Within PBE, orthorhombic ordered Sn0.25Si0.25Ge0.5 in Pmm2 (3 GPa) is found to have a volume of 24.6 Å3/atom.

Within PBEsol, ZnHgSeTe in Pmm2 (+4.5% biaxial strain in the (001) plane, other dimensions held) is found to have a strain energy Es of 33.32 meV per atom and a mean in-plane stress σ∥ (positive = tensile) of 4.031 GPa.